Zr2CoNi (P2_1/m, monoclinic) was studied in PET-OMat-S (machine-learned potential), where its energy of formation equals -0.42 eV/atom.
Within MS-B86bl, a neutral Pd-site vacancy (site 2 of 5) in WPd12In3 (P4/mmm, tetragonal) (periodic cell with 32 atoms) is found to have a density of states within about 0.4 eV of the Fermi level of 0.507 states/eV per atom.
Within PBEsol, Rb2O (R-3m, rhombohedral) is found to have a lattice constant a of 4.171 Å and a lattice constant c of 37.70 Å.
A (0001) slab of Fe2Co2Ge (thickness ≈ 12 Å, indices referred to the ordered cell, Ru substituted for the outermost Fe) was studied in LDA, where its work function equals 4.58 eV.
Within PBEsol, FeNi5Ga2 (I4/mmm, tetragonal) is found to have a density of states within about 0.2 eV of the Fermi level of 0.510 states/eV per atom, a spin polarisation near the Fermi level of -13.20 %, a shear modulus (Hill average) of 80.42 GPa, a Young's modulus (Hill average) of 212.6 GPa, an elastic constant C11 of 285.2 GPa and an elastic constant C12 of 130.1 GPa.
Ba5As2 (P-1, triclinic) was studied in r2SCAN, where its density of states within about 0.4 eV of the Fermi level equals 0.841 states/eV per atom.
A neutral Bi-on-Se antisite in Ca4NBiSe (Cmcm) (28-atom cell, from the pure elements) was studied in PET-MAD-S 1.6+D3(BJ) (machine-learned potential), where its defect formation energy equals 2.21 eV.
VSn3SSe7 (Cm) was studied in HSE03, where its largest spin moment on one atom equals 1.472 μB.